Within PBEsol on r2SCAN+rVV10 geometries, a substrate-free Hf0.5Zr0.5O2 film 7 cation layers thick, cut parallel to the (011) plane of the antipolar Pbca crystal (indexed on a 10.0 × 5.2 × 5.1 Å cell, Hf and Zr in alternate planes, bare) (remark: not checked against measurements) is found to have a specific surface energy (mean of both faces) of 1.70 J m⁻², a relative energy with the bulk monoclinic (P21/c) phase set to zero of 594.5 meV per cation, an E(parent bulk) − E(monoclinic P21/c bulk) of 40.9 meV per cation and a vacuum-level difference ΔE_vac between the two sides (absolute value) of 0.03 eV.

Within PBE0-D3(BJ)//ωB97X-D3(BJ), the gas-phase dissociative ionization e⁻ + GaMe2(OMe) → GaMe2 + OCH3⁺ (rearranged) + 2 e⁻ (remark: not checked against measurements) is found to have a thermodynamic threshold energy at 0 K of 11.22 eV.

The reaction Zn* + 2 Cl* + 2 N2H4(g) → Zn vacancy + ZnCl2(N2H4)2(g) at a top Zn atom (originally bonded to 4 Cl) on delta-ZnCl2 (100) (1.82 nm² cell) was studied in HSE06-D3(BJ)//r2SCAN+rVV10 (remark: not checked against measurements), where its overall reaction energy, normalised to the number of atoms removed equals 0.62 eV.

the reaction Al(acac)(CH3)* → Al(CH3)* + acac* on Mo(110) (acac: acetylacetonate) was studied in rev-vdW-DF2 (remark: this method missed its lab check; DFT didn't follow the whole path), where its intrinsic activation energy of the surface step, from the adsorbed reactant equals 0.66 eV.

Within HSE06 hybrid DFT, interstitial H near the interface of amorphous Al2O3 on amorphous In3GaZn2O8 (2.8 Å into the amorphous In3GaZn2O8 from interface 1, bonded to 1 O at charge +1, bonded to 1 In + 1 Zn at charge -1) (remark: one site in one model; a metastable level; the glass itself may hold the carrier; this method missed its lab check) is found to have a 0/-1 CTL referenced to the VBM of amorphous In3GaZn2O8 of 1.26 eV, a (0/-1) charge transition level below the CBM of amorphous In3GaZn2O8 of 1.00 eV, a 0/-1 CTL referenced to the VBM of amorphous Al2O3 of 1.11 eV and a (0/-1) charge transition level below the CBM of amorphous Al2O3 of 4.33 eV.

Within HSE06-D3(BJ)//r2SCAN+rVV10, the reaction NH3(g) + CH3* → NH2* + CH4(g) (exchange with a surface group; the molecule's H atom bonds to the surface group's C atom, and the rest of the molecule stays on the surface) at a surface Ga atom on Sc-substituted GaN(0001) (one Sc at the closest equivalent top-layer position with no bond to the reaction site, surface otherwise H-covered) (H on three top atoms in four, a neighbouring Ga bears H, 1.05 nm² cell) (remark: not checked against measurements; the barrier may be largely the molecule's release from another site; the surface rearranged as it relaxed) is found to have a ΔE‡ (from the adsorbed state) of 1.69 eV, a transition-state energy relative to the separated reactants of 0.51 eV and an Ea,rev (from adsorbed products) of 0.24 eV.

Within DFT (PBEsol), rutile-phase TiO2 ((111) film at +1% biaxial strain, space group C2, the ideal rutile cell's axes a ≤ b) (remark: not checked against measurements; undoped rutile TiO2 comes out much too soft) is found to have an average Ti polar off-centering along a of 0.000 Å, an average polar displacement of Ti along b of 0.000 Å, an average Ti polar off-centering along c of 0.000 Å and a polarization estimated from nominal ionic charges of 0.1 μC cm⁻².

An O atom (bonded to 2 Al at 1.71 to 1.72 Å with an angle of 137°; 5.1 Å from the defect's centre; 1.5 Å into the amorphous Al2O3 from the interface at the N face (000-1) of Al0.25Ga0.75N) at an O vacancy (charge 0; 1.1 Å into the amorphous Al2O3 from the interface at the N face (000-1) of Al0.25Ga0.75N) in a stack of Al2O3 on Al0.25Ga0.75N(0001) was studied in PBEsol ΔSCF on HSE06 geometries (remark: atoms' shifts narrowly missed their lab check; one small model of the interface; the glass has partly ordered; atoms move off their sites), where its ΔEB(O 1s) referenced to the average line position inside the a-Al2O3 layer without the defect equals -1.23 eV, its O 1s ΔBE (initial-state part, ref. mean BE inside a-Al2O3 without the defect) equals -1.01 eV and its core-hole screening part of the oxygen 1s XPS peak shift from the mean position inside the defect-free amorphous Al2O3 layer equals -0.22 eV.

interstitial H in amorphous In-Ga-Zn oxide (In:Ga:Zn = 2:1:3) (charge -1, as a hydroxyl whose O is bonded to Zn at 1.97 Å, In at 2.14 Å, with the next O 1.56 Å from H) was studied in r2SCAN meta-GGA (remark: a learned potential made the glass; this method's wavenumbers just missed their lab check), where its harmonic wavenumber of the O–H stretching mode equals 2931 cm-1, its d_O-H equals 1.004 Å and its q_Bader(H) equals 0.62 e.

Within r2SCAN-D4/SMD//B3LYP-D4, the aqueous cleavage of the Ga-As bond of Ga(OH)2(H2O)-AsH2 (a cluster model of GaAs) by OH⁻ (4 further explicit waters, etchant at 1 mol/L, hydrolysis) (remark: this method missed its lab check; includes the metal's uptake of water; the metal may hold too few waters) is found to have a relative Gibbs energy of the pre-reactive complex (25 °C, separated reactants as zero) of -57.0 kJ mol⁻¹, a Gibbs energy of the intermediate relative to the separated reactants (with the bond broken and no new group other than water on the metal, 25 °C) of 11.4 kJ/mol, a Gibbs free energy change from the isolated reactants to the second transition state (hydrogen transfer) at 25 °C of 9.0 kJ mol⁻¹ and a Gibbs free energy change from the separated reactants to the product complex at 25 °C of -47.2 kJ mol⁻¹.

half-Heusler ZnNiSb ((111) top surface, current along [10-1], single crystal with fully diffuse surfaces) was studied in r2SCAN + a Boltzmann size-effect model (remark: not checked against measurements; its bulk resistivity comes from a calculation that missed its lab check), where its ρ(295 K) of a square wire, w = h = 5 nm equals 29.6 micro-ohm cm, its ρ(295 K) of a square wire, w = h = 10 nm equals 18.4 micro-ohm cm and its ρ(295 K) of a square wire, w = h = 20 nm equals 12.8 micro-ohm cm.

Within HSE06 ΔSCF, a C atom (bonded to 4 Si at 1.87 to 1.91 Å; 4.9 Å from the defect's centre; 3.8 Å into the 4H-SiC from the interface at the Si face (0001) of 4H-SiC) at interstitial H (charge -1; 7.1 Å into the 4H-SiC from the interface at the C face (000-1) of 4H-SiC) in a stack of nitrided SiO2 film on the polar 4H-SiC surfaces (remark: atoms' shifts narrowly missed their lab check; one small model of the interface) is found to have a ΔBE(C 1s) vs. the interior average of defect-free 4H-SiC of -0.29 eV.

Within DFT-LDA, Ce-doped polar orthorhombic Hf0.5Zr0.5O2 (Pca2₁) with Ce on 9.38% of cation sites (stress-free, one quasi-random Zr15Hf14Ce3O64 cell) is found to have an a lattice parameter of 5.222 Å, a unit-cell parameter b of 5.038 Å and a unit-cell dimension along the c axis of 5.061 Å.

LaOsSi3 (space group I4mm) (r2SCAN structure) was studied in r2SCAN+SOC + Boltzmann transport with a constant relaxation time (remark: the same calculation in r2SCAN missed its lab check on Hall coefficients for a constant mean free path), where its ordinary Hall effect (OHE) coefficient in a weak a-axis magnetic field at 295 K (negative for electrons) equals 2.64 ×10⁻¹⁰ m³/C, its normal Hall coefficient at 295 K in a weak magnetic field parallel to c (negative for n-type conduction) equals 2.08 ×10⁻¹⁰ m³/C and its orientation-averaged normal Hall coefficient at 295 K (low field, negative for n-type conduction) equals 2.46 ×10⁻¹⁰ m³/C.

Within HSE06 on r2SCAN geometries, an In atom (with a share of the trapped electrons; neighbours O at 2.13, 2.25, 2.26 and 2.40 Å; nearest metal In at 2.89 Å; 1.94 Å from the defect) at an O vacancy holding one H (charge -1; as H on metal; the missing O was bonded to 3 In; nearest metals In at 1.9 Å, In at 2.0 Å, In at 2.4 Å, In at 2.7 Å and Zn at 4.0 Å) in amorphous indium zinc oxide with an atomic In:Zn ratio of 5:1 (remark: such values missed their lab check, which had only other elements; a learned potential made the glass; the structure isn't a minimum in HSE06; it may ionize in a larger cell; metals trap two of the electrons, and in HSE06 such forms are almost never as stable as charge +1) is found to have an indium-115 quadrupolar coupling C_Q of -239 MHz and a quadrupolar asymmetry of 0.78.

Within r2SCAN+rVV10, the band of the bend of GeH bonded to Ge and two Si (4 modes per cell) at the reacting site after the step H* + H* → H2(g) (with one atom from each of two neighbouring top atoms that aren't dimerised (GeH-H and GeH-H); each site atom also has an outer H) on hydrogen-covered 2×1 silicon (001) surface (2.4 nm² cell) (remark: not checked against measurements; this method's intensities are noisy on Si and Ge, and weak ones by twofold or more; the product may have lower forms) is found to have an out-of-plane IR intensity per cell of 0.3 km/mol.

a free-standing (001) film of 7 cation layers cut from α-PbO2-type (Pbcn) SnO2 (indexed on a 4.7 × 5.7 × 5.2 Å cell, bare) was studied in r2SCAN+rVV10 (remark: not checked against measurements), where its surface stress along the 4.72 Å cell edge (tensile positive) equals 3.04 N/m, its surface stress ⊥ 4.72 Å cell edge (+ tensile, − compressive) equals 2.57 N/m and its absolute in-plane shear surface stress parallel to the 4.72 Å cell edge equals 0.00 N/m.

The reaction Si-O + HCl → Si-Cl + H-O of one molecule with one Si-O bond in OSG (SiCOH) with one methyl group per Si atom (modeled as Si22C22O33H66) (at one 1.63 Å bond picked as typical, with the attacked Si bonded to 3 O and 1 C, and the leaving O to 2 Si at an angle of 145° to the bond, at the transition state) was studied in r2SCAN+rVV10 (remark: the glass is a bond-switching model), where its Bader charge on the attacked Si atom equals 3.03 e, its net Bader charge on the departing O equals -1.51 e, its Bader effective charge of the Cl atom originating from the molecule equals -0.73 e and its atoms-in-molecules (AIM) net charge of the transferred hydrogen equals 0.65 e.

the aqueous cleavage of the Si-O bond of Si(CH3)3-OSiH3 (a cluster model of a low-k organosilicate) by water (helped by F⁻) (3 further explicit waters, etchant at 1 mol/L, direct path with no adduct) was studied in r2SCAN-D4/SMD//B3LYP-D4 (remark: this method missed its lab check; the change with temperature is unreliable), where its common logarithm of the transition-state theory (TST) rate per bond per second in 1 molar etchant at 80 °C equals -5.3.

Within r2SCAN meta-GGA, a Zn atom (bonded to 4 O; 3.79 Å from the defect) at an O vacancy (charge 0; the missing O was bonded to 1 Ga and 3 Zn; nearest metals Zn at 1.4 Å, Zn at 1.6 Å, Zn at 2.0 Å, Ga at 2.5 Å and Zn at 2.9 Å) in amorphous In-Ga-Zn-O (In:Ga:Zn = 1:3:6) (remark: not checked against measurements; a learned potential made the glass; with the core hole its sign may differ) is found to have a Zn 1s binding energy shift without final-state effects, relative to the Zn average in the defect-free film of 0.14 eV and a ΔEB(Zn 1s, initial state) with respect to the same site in the defect-free cell of -0.02 eV.

Within r2SCAN+rVV10 on rescaled rev-vdW-DF2 geometries, Al-terminated RuAl(100) with one Al atom in the surface plane replaced by Nb (remark: the same calculation in rev-vdW-DF2 missed its lab check on pure metals; run without spin, though it may be magnetic) is found to have an energy to replace one aluminum atom with niobium using the elemental solids as reservoirs of 1.03 eV and an E_segr from a like site at 5.8 Å depth to this site (negative if exothermic) of 1.30 eV.

Within ωB97M-V/SMD//B3LYP-D4, the Si-O bond-breaking reaction between H2O and Si(OCH2CH3)3-OCH2CH3 in liquid water (3 further explicit waters, in pure water, associative path) (remark: this method missed its lab check) is found to have an electronic energy of the product complex relative to the isolated reactants of -47.7 kJ mol⁻¹.

wurtzite BeO with Zn on 33.3% of the cation sites (stress-free, one quasi-random Be32Zn16O48 cell) was studied in r2SCAN meta-GGA (remark: not checked against measurements), where its c-axis longitudinal speed of sound under open-circuit conditions equals 8.96 km/s.

Y-Nb co-doped m-ZrO2 (P21/c), 6.25 cat% Y and 6.25 cat% Nb (stress-free, one quasi-random Zr28Y2Nb2O64 cell) was studied in HSE06 on r2SCAN+rVV10 geometries (remark: not checked against measurements), where its total energy difference with respect to the polar Pca2_1 polymorph equals -54.0 meV per formula unit.

Within LAK on r2SCAN geometries, an O atom (neighbours Ga at 1.83 Å (which has 4 O), Ga at 1.85 Å (4 O), In at 2.18 Å (5 O); 3.12 Å from the defect) at an O vacancy (charge +1; the missing O was bonded to 1 In and 2 Ga; nearest metals Ga at 2.1 Å, In at 2.1 Å, Ga at 2.6 Å, Ga at 2.9 Å and Ga at 3.4 Å) in amorphous indium gallium oxide with an atomic In:Ga ratio of 1:5 (remark: not checked against measurements; a learned potential made the glass; it may ionize in a larger cell; this form is never the stable one in HSE06) is found to have a ¹⁷O Fermi contact term of -61.3 MHz, a principal value of A(¹⁷O) with the smallest magnitude of -58.2 MHz, a ¹⁷O hyperfine principal value (intermediate in magnitude) of -58.6 MHz and a principal value of A(¹⁷O) with the largest magnitude of -67.2 MHz.

Within HSE06 hybrid DFT, Ge on N's site in wurtzite GaN (space group P63mc) (charge 0, spin 1/2, about C1 symmetry, nucleus: Ga with 3 N at 1.95 Å and 1 Ge at 2.24 Å, 2.24 Å from the atom with the most spin) (remark: the isotropic part lacks core polarization) is found to have an A_iso(⁶⁹Ga) of -67.5 MHz and an anisotropic part (A∥ − a_iso)/2 of the ⁶⁹Ga hyperfine interaction of -1.96 MHz.

Within ωB97X-D3(BJ), the gas-phase reaction Al(CH3CH(CH3)O)(CH3)2 + cyclo[NHSiH2NHSiH2] → Al(NHSiH2NHSiH2CH3)(CH3CH(CH3)O)(CH3) (second reactant: a molecular model of a silazane ring of two Si; surface modeled: silicon nitride) (remark: the new group bends back onto the metal, which a surface may not allow) is found to have a Hirshfeld atomic charge q(Al) in the product of 0.50 e and a Si Hirshfeld charge (reaction site, product) of 0.40 e.

Within HSE06 hybrid DFT, Ti-doped polar orthorhombic ZrO2 (Pca2₁) with Ti on 18.8% of cation sites (stress-free, one quasi-random Zr26Ti6O64 cell, single domain, axis 1 the long one and 3 along the polarization as counted from fluorite) (remark: not checked against measurements) is found to have a piezoelectric tensor component e31 of -4.32 C/m2, a piezoelectric tensor component e32 of -2.57 C/m2, a piezoelectric tensor component e15 of -0.83 C/m2 and a piezoelectric tensor component e24 of 0.46 C/m2.

Within scalar-relativistic r2SCAN, the isolated neutral Ar–Kr diatomic system (lowest electronic state found, relative to the separate atoms) (remark: this method missed its lab check on noble gases' repulsion below 80 eV) is found to have an interaction energy at a separation of 0.2 Å of 11820.1 eV, an interaction energy at a separation of 0.25 Å of 7230.7 eV, an interaction energy at a separation of 0.3 Å of 4713.6 eV, an interaction energy at a separation of 0.35 Å of 3255.6 eV, an interaction energy at a separation of 0.4 Å of 2352.8 eV and an interaction energy at a separation of 0.45 Å of 1714.8 eV.

Within PBEsol ΔSCF on HSE06 geometries, an N atom (bonded to 1 H at 1.00 Å and 3 Ga at 1.95 Å; bonded to the added H; 6.4 Å into the GaN from the interface at the N face (000-1) of GaN) at interstitial H (charge +1; 5.4 Å into the GaN from the interface at the N face (000-1) of GaN) in a stack of epitaxial Al0.25Ga0.75N constrained to the in-plane lattice of its GaN(0001) substrate (remark: atoms' shifts narrowly missed their lab check; one small model of the interface; the alloy is an ordered stand-in) is found to have a N 1s BE shift vs. the same atom without the defect of 1.08 eV, a N 1s binding-energy shift excluding final-state screening, vs. the same atom with no defect of 0.71 eV and a final-state relaxation contribution to the N 1s BE shift vs. the same atom with no defect of 0.37 eV.

Within transition-state theory on rev-vdW-DF2//r2SCAN+rVV10 (no better than guessing on published processes), the initial uptake of Mo(CO)6 after the inhibitor butanoic acid (100 Pa; a full layer wherever it stays) on bare Mo(110) versus amorphous SiO2 with 4.1 OH per nm² (precursor at 10 Pa) (remark: this method missed its lab check on sticking probabilities; first steps on ideal surfaces, not a film's selectivity; one patch of a glass that a learned potential made; the slab has a lower form; this approach missed its lab check on selectivity; uptake on Mo(110) is rough; uptake on SiO2 is rough) is found to have a log10 of the uptake selectivity for Mo(110) over SiO2 (ratio of rates) at 150 °C of -14.4 and a log10 of the uptake selectivity for Mo(110) over SiO2 (ratio of rates) at 250 °C of -12.4.

Within r2SCAN ΔSCF on r2SCAN+rVV10 geometries, a C atom (in CH3In; bonded to 3 H and In) of reacted InMe3 (split into CH3In (on Rh) and 2 × CH3 (on Rh)) on bare (111)-oriented rhodium surface (coverage 1.01 per nm²) (remark: not checked against measurements; other products may be lower; a charge-transfer final state, so the main line may lie higher) is found to have a chemical shift ΔEb of the C 1s core level, vacuum-referenced by adding the adsorbate-free surface's work function, relative to C bound to 3 H and In in an isolated In(CH3)3 molecule of -0.50 eV and a final-state (screening) part of the C 1s shift (relative to C bonded to 3 H and In in gaseous InMe3, after adding the adsorbate-free surface's work function) of -2.05 eV.